Q: What does r2SCAN+rVV10 give for orthorhombic NH4Al(CO3)(OH)2 [Pnma]?
A: The percent change of axes for 1 percent of volume (a) is 0.14, the percent change of axes for 1 percent of volume (b) is 0.83 and the percent change of axes for 1 percent of volume (c) is 0.03.